| formula | system | functional | remark | N 1s binding energy (referenced to the vacuum level of the adsorbate-free surface, calibrated to one measured line) [eV] | ΔBE(N 1s) vs. the substrate peak [eV] | initial-state term of ΔE_B(N 1s) relative to the substrate line [eV] | N 1s final-state shift vs. the substrate line [eV] |
|---|---|---|---|---|---|---|---|
| β-Si₃N₄ (0001) surface without adsorbates | surface N atom (bonded to 2 Si, and to Si of the adsorbate; 0.3 Å below the adsorbate-free surface's top heavy atom) beside the adsorbed product of the step SiCl3* → SiCl2* + Cl* (earlier: Si2Cl6 dissociates at its bond to SiCl3; SiCl3 = trichlorosilyl), coverage = 0.67/nm2 | r2SCAN ΔSCF on r2SCAN+rVV10 geometries | its lab check passed, but had no case like this; the surface is metastable, as it has a lower form; the product may have lower forms | 402.91 | 0.27 | 0.43 | -0.16 |